## PdAuAg2In6 (P2, #3)
DFT-r2SCAN results
reflectance (589 nm): 80.73 %
n at 589 nm: 1.558
imaginary part of the refractive index at 589 nm: 5.079
n at 193 nm: 0.653
imaginary part of the refractive index at 193 nm: 1.669

## Zn2Hg2SSe3 (P-421m, #113)
DFT (LDA) results
reflectance (589 nm): 28.90 %
n at 589 nm: 3.039
imaginary part of the refractive index at 589 nm: 0.885
n at 193 nm: 2.029
imaginary part of the refractive index at 193 nm: 1.827

## MgCuSTe (P4/mmm, #123)
MS-B86bl results
reflectance (589 nm): 16.09 %
n at 589 nm: 1.846
imaginary part of the refractive index at 589 nm: 0.837
n at 193 nm: 2.121
imaginary part of the refractive index at 193 nm: 1.779

## WAs2 (tungsten diarsenide) (C2/m, #12), +2.4% equibiaxial strain in (100)
SCAN results
reflectance (589 nm): 47.73 %
n at 589 nm: 4.600
imaginary part of the refractive index at 589 nm: 1.961
n at 193 nm: 1.942
imaginary part of the refractive index at 193 nm: 3.145

## 18R-zinc(II) sulfide
DFT-PBEsol results
reflectance (589 nm): 22.51 %
n at 589 nm: 2.805
n at 193 nm: 2.319
imaginary part of the refractive index at 193 nm: 2.228
observed: ZnS (phase not stated): refractive index = 2.368 (single crystal, at 589.3 nm, 300 K)

## InB3AsSb3 (Amm2)
TM results
reflectance (589 nm): 39.07 %
n at 589 nm: 4.276
n at 193 nm: 1.157
imaginary part of the refractive index at 193 nm: 2.740

## AlB2-type tantalum diboride (P6/mmm, #191)
TM results
reflectance (589 nm): 69.15 %
n at 589 nm: 2.123
imaginary part of the refractive index at 589 nm: 4.216
n at 193 nm: 2.191
imaginary part of the refractive index at 193 nm: 2.041

## Hf3TaSe8 (R-3m, #166)
r2SCAN+D3(BJ) results
reflectance (589 nm): 39.26 %
n at 589 nm: 3.189
imaginary part of the refractive index at 589 nm: 1.858
n at 193 nm: 2.213
imaginary part of the refractive index at 193 nm: 1.993